DFT results

We ran r2SCANh on Li₇N₂Cl (#44) and found that its magnetic moment is 0.00 μB/atom.
We ran r2SCAN+rVV10 on TmBi₂O₄I (#123) (remark: 4f moments left out) and found that its magnetic moment is 0.00 μB/atom.
When LaAuZn (Pnma) is calculated with r²SCAN, the magnetic moment is 0.00 μB/atom.
When MoReO6 (Fm-3m) is calculated with GGA-PBE, the magnetic moment is 0.00 μB/atom.
We ran r²SCAN on Ag₃P₁₁ (#8) and found that its magnetic moment is 0.00 μB/atom.
We ran r²SCAN on GdPd₂PtB (#99) and found that its magnetic moment is 0.00 μB/atom.
We ran r²SCAN on LuZrOsZn (#129) and found that its magnetic moment is 0.00 μB/atom.
We ran r²SCAN on Na₆LiS₃Br (#186) and found that its magnetic moment is 0.00 μB/atom.
When NaV₃O₈ (#13) is calculated with r2SCAN+U, the magnetic moment is 0.00 μB/atom.
We ran HSE06+D3 on BiGaTe₂Se (#156) and found that its magnetic moment is 0.00 μB/atom.
We ran r2SCAN+rVV10 on Zn₂Ni₃O₆ (#12) and found that its magnetic moment is 0.36 μB/atom.
We ran r2SCAN+rVV10 on K₃GaF₄ (#160) and found that its magnetic moment is 0.00 μB/atom.